With HSE06, we obtain for V_Ga near the interface of Si₃N₄ on the polar faces of Al₀.₂₅Ga₀.₇₅N (interface 1: metal-face Al₀.₂₅Ga₀.₇₅N(0001)/Si₃N₄, 3.2 Å into Al₀.₂₅Ga₀.₇₅N) (remark: one site in one model; shallow levels aren't counted; the defect moves or rebonds away from this site) a stable charge with the Fermi level at the VBM of Al0.25Ga0.75N of 4 e and a stable charge with the Fermi level at the CBM of Al0.25Ga0.75N of -3 e.
With r2SCAN, we obtain for V_O near the interfaces of SiO₂ on polar-terminated Al₀.₂₅Ga₀.₇₅N (within amorphous SiO₂, 1.0 Å from interface 1 (Al₀.₂₅Ga₀.₇₅N (0001), metal face, against SiO₂), site bound to 1 Al + 1 Si) (remark: one site in one model; shallow levels aren't counted; includes a wider rearrangement of the stack) a stable charge with the Fermi level at the VBM of Al0.25Ga0.75N of 2 e and a stable charge with the Fermi level at the CBM of Al0.25Ga0.75N of 0.00 e.